With GGA-PBEsol, we obtain for YTiRuAg (P4mm) (remark: doubtful) a ħω_p,c of 3.661 eV. With PET-OMat-S (machine-learned potential), we obtain for Ni5PtB6 (Cm) a V/N of 9.4 Å3/atom. With PET-OMAD-S (machine-learned potential), we obtain for GaAl2Sb3 (P3m1) (under 2 GPa pressure) a lattice thermal conductivity (κxx + κyy + κzz)/3 at 300 K of 28.18 W/m-K, an in-plane (⊥ c) lattice thermal conductivity at 300 K of 28.83 W/m-K, a κL along the c axis at 300 K of 26.88 W/m-K and an isotropic average of the lattice thermal conductivity tensor at 300 K in the absence of isotopic disorder of 28.71 W/m-K. With optB88-vdW, we obtain for Ti2AlSb3 (P-4m2) a V/N of 20.7 Å3/atom.